Computed values

Within rev-vdW-DF2, monoclinic Sc₄Sb₂Se₉ (#8) is found to have a computed smallest direct gap of 0.771 eV.
Within HSE06, monoclinic CsInSe₃ (#9) is found to have a computed smallest direct gap of 2.668 eV.
tetragonal ordered Hf₂.₅Ti₀.₅Rh₂ (#123) was studied in PET-OMat-S (machine-learned potential), where its shear modulus (Hill average) equals 29.95 GPa, its Young's modulus (Hill average) equals 84.41 GPa, its elastic constant C11 equals 182.4 GPa, its elastic constant C12 equals 174.3 GPa, its elastic constant C13 equals 118.8 GPa and its elastic constant C33 equals 206.6 GPa.
Within mBEEF, Zr3VN (C2/m) is found to have a density of states within about 0.2 eV of the Fermi level of 0.782 states/eV per atom.